DFT results

At the HSE06 ΔSCF on r2SCAN+rVV10 geometries level, a C atom (in C10H24MoN3; bonded to 3 H and C; 3.7 Å above the adsorbate-free surface's top heavy atom; one of 3 alike) of the adsorbed product of the step O-H* + Mo(NtBu)2(NMe2)2 → O-Mo(NtBu)2(NMe2)* + HNMe2 on hydroxylated m-HfO<sub>2</sub>(-111) with terminal and bridging OH coverages of 2.3 and 2.3 nm⁻² (areal coverage of 0.76 per square nanometer) (remark: its lab check passed, but had no case like this; the product may have lower forms) shows a C 1s BE (vs. E<sub>vac</sub> of the adsorbate-free surface, one-point calibration to experiment) of 290.23 eV.

According to r2SCAN, an O atom (bonded to 2 In and 1 Ga at 1.86 to 2.15 Å) in amorphous In-Ga-Zn-O (In:Ga:Zn = 3:1:2) (defect-free, melt-quenched sample 5) (remark: such values missed their lab check; a learned potential made the glass) has a ¹⁷O QCC (C_Q) of 5.62 MHz and a η (EFG) of 0.63.

At the PBE0-D3(BJ) level, the gas-phase reaction WO2(OiPr)2 → WO2H(OiPr) + Me2CO shows an imaginary frequency of the transition state (absolute value) of 187 cm^-1, a breaking C-H bond length in the transition state of 1.947 angstrom, a breaking W-O bond length in the transition state of 2.219 angstrom and a transition-state W-H bond length (bond being formed) of 1.776 angstrom.

At the r2SCAN+rVV10//rev-vdW-DF2 level, the reaction Ni(Me-amd)2* + H* → Ni(Me-amd)* + HMe-amd* on Al/Ni-terminated NiAl(110) (HMe-amd: N,N'-dimethylacetamidine, Me-amd: N,N'-dimethylacetamidinate) (remark: this method puts whole depositions too far uphill) shows a ΔE<sub>r</sub> (each adsorbed species calculated separately) of 0.37 eV.